Y₃CO [#5] by r²SCAN => magnetic moment per atom 0.00 μ_B/atom